Computed values

crystal	functional	lattice constant a [Å]	density [g/cm³]	mean distance to the nearest neighbour [Å]	shortest distance from Al to another atom [Å]	experiment
zincblende AlAs	GGA-PBEsol	5.680	3.694	2.459	2.459	a = 5.661 Å (zincblende, 298 K), density = 3.76 g/cm³ (zincblende, calculated from lattice parameter)